Calculated properties

formula & system & method & remark & energy change from the isolated neutral site and gaseous H$_{2}$ to the initial state [eV] & TS energy referenced to the separated reactants, neutral site and gas-phase H$_{2}$ [eV] & E$_{FS}$ − E(site⁰) − E(H$_{2}$, gas) [eV] \\
\hline
O vacancy in the interfacial region of orthorhombic Hf$_{0.5}$Zr$_{0.5}$O$_{2}$(100) on amorphous SiO$_{2}$ & 0.3 Å into the orthorhombic Hf0.5Zr0.5O2 from interface 2, total charge 0, reaction: the O vacancy + H2 → 2 H on its cations & DFT-r2SCAN & one path at one site in one model; may include a change elsewhere in the stack; not checked against measurements & 0.01 & 0.92 & -0.47 \\
an O vacancy near the interface of Al-doped HfO2/SiO2 on Si(001) & 0.8 Å into the amorphous SiO2 from interface 2, the first interface of SiO2 with HfO2, total charge 0, reaction: Si-Si + H2 → Si-H + H-Si & DFT-r2SCAN & one path at one site in one model; may include a change elsewhere in the stack; not checked against measurements & 0.13 & 2.77 & -0.10 \\
regular Hf–O bond near the HfO$_{2}$/In-terminated InP(001) interface & 3.0 Å into the amorphous HfO2 from interface 1, the upper cation-terminated (001) face of InP against HfO2, total charge 0, reaction: Hf-O + H2 → Hf-H + H-O & DFT-r2SCAN & one path at one site in one model; the bonds that change differ from those named; not checked against measurements & 0.37 & 0.88 & 0.44 \\
a regular Ge-O bond near the interface of Al2O3 on Ge(001) & 0.1 Å into the amorphous Al2O3 from interface 1, the upper (001) face of Ge against Al2O3, total charge 0, reaction: Ge-O + H2 → Ge-H + H-O & HISS & one path at one site in one model; not checked against measurements & 0.11 & 0.67 & -0.04 \\
O vacancy near the SiO$_{2}$ interface on the polar faces of 4H-SiC (model 3) & 5.6 Å into the amorphous SiO2 from interface 1, the Si face, (0001), of 4H-SiC against SiO2, total charge 0, reaction: Si-Si + H2 → Si-H + H-Si & RPBE & one path at one site in one model; may include a change elsewhere in the stack; not checked against measurements & 0.16 & 2.34 & -0.71 \\
oxygen vacancy close to the interface between amorphous SiO$_{2}$ and ($\bar{2}$01) β-Ga$_{2}$O$_{3}$ & 0.4 Å into the amorphous SiO2 from interface 1, total charge 0, reaction: the O vacancy + H2 → 2 H on its cations & r²SCAN+rVV10 & one path at one site in one model; not checked against measurements & 0.22 & 0.67 & -2.28 \\
vacant O site near the amorphous SiO$_{2}$/monolayer MoS$_{2}$ interface & 3.2 Å into the amorphous SiO2 from interface 1, total charge 0, reaction: Si-Si + H2 → Si-H + H-Si & r²SCAN+rVV10 & one path at one site in one model; may include a change elsewhere in the stack; not checked against measurements & -0.11 & 2.11 & -0.90 \\